Calculated properties

amorphous InGaZnO4 quenched at 3 K/ps, In atom (bonded to 6 O; 3.00 Å from the defect) at an O vacancy holding two H (charge +2; as one H on metal and a hydroxyl; the missing O was bonded to 2 In, 1 Ga and 1 Zn; nearest metals Ga at 1.9 Å, Zn at 2.1 Å, In at 2.3 Å, In at 2.5 Å and Zn at 3.3 Å)
functional: LAK on r2SCAN geometries
remark: such values missed their lab check, which had only other elements; a learned potential made the glass
¹¹⁵In NQCC (C_Q): 241 MHz